[r2SCAN on HSE06 geometries] ZnO (zinc oxide), (Cu(Zn) + N(O)) complex, charge +3, spin 1/2, about Cs symmetry, nucleus: O with 4 Zn at 1.89 to 1.99 Å, 4.05 Å from the atom with the most spin (remark: may be spin-contaminated): ¹⁷O nuclear quadrupole coupling e²Qq/h = -1.10 MHz, Voronoi atomic spin population ρ = 0.002 electrons
[r2SCAN on HSE06 geometries] α-alumina (space group R-3c), (N(O) + Zr(Al)) complex, charge +1, spin 1/2, about C1 symmetry, nucleus: O with 3 Al at 1.85 to 2.01 Å and 1 Zr at 1.97 Å, 4.07 Å from the atom with the most spin: ¹⁷O nuclear quadrupole coupling e²Qq/h = 2.29 MHz, Voronoi atomic spin population ρ = 0.020 electrons
[r2SCAN on HSE06 geometries] ZrSiO4 (zirconium silicate) (space group I4_1/amd), (Al(Si) + F(O)) complex, charge -1, spin 1/2, about Cs symmetry, nucleus: O with 1 Si at 1.62 Å and 2 Zr at 2.14 to 2.27 Å, 2.27 Å from the atom with the most spin: ¹⁷O nuclear quadrupole coupling e²Qq/h = -2.89 MHz, Voronoi atomic spin population ρ = 0.006 electrons
[r2SCAN on HSE06 geometries] monoclinic HfO2 (space group P21/c), Os on Hf's site, charge +1, spin 3/2, about C1 symmetry, nucleus: O with 1 Os at 1.94 Å and 2 Hf at 2.11 Å, 1.94 Å from the atom with the most spin: ¹⁷O nuclear quadrupole coupling e²Qq/h = -4.07 MHz, Voronoi atomic spin population ρ = 0.119 electrons
[r2SCAN on HSE06 geometries] HfSiO4 (space group I41/amd), Co on Hf's site, charge +1, spin 3, about C1 symmetry, nucleus: O with 1 Si at 1.64 Å, 1 Co at 1.93 Å and 1 Hf at 2.28 Å, 1.93 Å from the atom with the most spin (remark: a lower, rearranged state exists; the ground state is unsure): ¹⁷O nuclear quadrupole coupling e²Qq/h = -3.81 MHz, Voronoi atomic spin population ρ = 0.187 electrons
[r2SCAN on HSE06 geometries] β-Ga2O3 (space group C2/m), Cl on O's site next to Li on Ga's site, charge 0, spin 1/2, on the Ga site with 4 O at a mean 1.84 Å and the O site with 3 Ga at a mean 1.91 Å, about C1 symmetry, nucleus: O with 3 Ga at 1.86 to 2.02 Å, 2.45 Å from the atom with the most spin: ¹⁷O nuclear quadrupole coupling e²Qq/h = 2.10 MHz, Voronoi atomic spin population ρ = 0.192 electrons
[r2SCAN on HSE06 geometries] C-type yttrium oxide, (Hf(Y) + Zr(Y)) complex, charge +1, spin 1/2, on the Y site with 6 O at a mean 2.28 Å and the Y site with 6 O at a mean 2.28 Å, about C1 symmetry, nucleus: O with 1 Zr at 2.13 Å and 3 Y at 2.26 to 2.33 Å, 2.13 Å from the atom with the most spin: ¹⁷O nuclear quadrupole coupling e²Qq/h = -1.43 MHz, Voronoi atomic spin population ρ = 0.081 electrons
[r2SCAN on HSE06 geometries] low quartz (silica), (Al(Si) + Hf(Si)) complex, charge 0, spin 1/2, about C1 symmetry, nucleus: O with 1 Al at 1.79 Å and 1 Hf at 2.01 Å, with the most spin (remark: HSE06, which gave the structure, may spread the hole too far): ¹⁷O nuclear quadrupole coupling e²Qq/h = -10.4 MHz, Voronoi atomic spin population ρ = 0.597 electrons
[HSE06] rutile titanium dioxide, point defect Re(Ti), charge 0, spin 3/2, about D2h symmetry, nucleus: O with 3 Ti at 1.92 to 2.00 Å, 4.62 Å from the atom with the most spin, mean of 4 alike (remark: the sign means little, as η is near 1): ¹⁷O nuclear quadrupole coupling e²Qq/h = -1.64 MHz, quadrupole asymmetry parameter = 0.97
[r2SCAN on HSE06 geometries] HfZrO4 (HZO) (space group Pc), (La(Zr) + W(Hf)) complex, polar orthorhombic phase, Hf and Zr in alternate (001) planes, charge -3, spin 1, about C1 symmetry, nucleus: O with 2 Zr at 2.00 to 2.10 Å and 1 W at 2.07 Å, 2.07 Å from the atom with the most spin (remark: the sign means little, as η is near 1): ¹⁷O nuclear quadrupole coupling e²Qq/h = 1.74 MHz
[r2SCAN on HSE06 geometries] InGaZnO4 (IGZO) (space group P2/m), (Hf(In) + Zn(Ga)) complex, Ga and Zn ordered in rows, charge +1, spin 1/2, on the In site with 6 O at a mean 2.19 Å, about Cs symmetry, nucleus: O with 1 Ga at 1.94 Å and 2 Zn at 2.05 Å, with the most spin: ¹⁷O nuclear quadrupole coupling e²Qq/h = -9.33 MHz, Voronoi atomic spin population ρ = 0.667 electrons
[r2SCAN on HSE06 geometries] rutile GeO2 (space group P42/mnm), Os on Ge's site, charge 0, spin 1, about D2h symmetry, nucleus: O with 3 Ge at 1.88 to 1.91 Å, 3.93 Å from the atom with the most spin, mean of 8 alike: ¹⁷O nuclear quadrupole coupling e²Qq/h = 7.82 MHz, Voronoi atomic spin population ρ = 0.003 electrons